DFT results

LAK on r2SCAN geometries run on amorphous InGaZnO4 of low density (5.24 g/cm³), O atom (bonded to 2 In and 1 Ga at 1.82 to 2.18 Å), defect-free, quenched sample 4 (remark: such values missed their lab check; a learned potential made the glass; the sign means little, as η is near 1) finished: quadrupole coupling C_Q of ¹⁷O = 4.54 MHz